Formula & Space group & System & Theory & Calculated electronic band gap [eV] & lab value \\
\hline
magnesium metasilicate & R3c & (0001) in-plane biaxial strain of +2.4%, no out-of-plane cell relaxation & PBE0@PBE & 6.9 & unstrained MgSiO3 (enstatite, Pbca): band gap 8.8 eV (300 K, normal-incidence specular reflectance) \\
ordered Ge$_{0.375}$Si$_{0.625}$ & P3m1 & applied [1-100]–[11-20] shear of +5.4% & DFT (PBE) & 0.0 & - \\